Simulation summary

compound; system; functional; result
gaseous AlCl2(AsH3)⁻; singlet, in loosely held pieces, anion of: (arsine)dichloroaluminium; ωB97X-D3(BJ); "shortest Al-Cl distance 2.281 Å; Al-As distance 3.520 Å"
gaseous AlCl2(PH3)⁻; singlet, in loosely held pieces, anion of: dichloro(phosphine)aluminium; ωB97X-D3(BJ); "shortest Al-Cl distance 2.278 Å; Al-P distance 4.925 Å"
gaseous AlCl2(StBu)⁻; doublet, anion of: (tert-butanethiolato)dichloroaluminium; ωB97X-D3(BJ); "shortest Al-Cl distance (center to ligand) 2.192 Å; longest Al-Cl distance (center to ligand) 2.210 Å; Al-S distance 2.266 Å; Cl-Al-Cl angle 108 degrees; smallest Cl-Al-S angle 102 degrees; largest Cl-Al-S angle 111 degrees"
gaseous AlCl2(NH3)⁻; singlet, in loosely held pieces, anion of: amminedichloroaluminium; ωB97X-D3(BJ); "shortest Al-Cl distance 2.280 Å; Al-N distance 4.607 Å"
gaseous AlCl3(thf)⁺; doublet, cation of: trichloro(tetrahydrofuran)aluminium; ωB97X-D3(BJ); "shortest Al-Cl distance (center to ligand) 2.044 Å; longest Al-Cl distance (center to ligand) 2.176 Å; Al-O distance 1.802 Å; smallest Cl-Al-Cl angle 75 degrees; largest Cl-Al-Cl angle 125 degrees; smallest Cl-Al-O angle 108 degrees"
gaseous AlCl3(NCMe)⁺; doublet, cation of: (acetonitrile)trichloroaluminium; ωB97X-D3(BJ); "shortest Al-Cl distance (center to ligand) 2.040 Å; longest Al-Cl distance (center to ligand) 2.168 Å; Al-N distance 1.901 Å; smallest Cl-Al-Cl angle 76 degrees; largest Cl-Al-Cl angle 125 degrees; smallest Cl-Al-N angle 107 degrees"
gaseous AlCl2(SMe)⁻; doublet, anion of: dichloro(methanethiolato)aluminium; ωB97X-D3(BJ); "shortest Al-Cl distance (center to ligand) 2.192 Å; longest Al-Cl distance (center to ligand) 2.206 Å; Al-S distance 2.257 Å; Cl-Al-Cl angle 109 degrees; smallest Cl-Al-S angle 105 degrees; largest Cl-Al-S angle 108 degrees"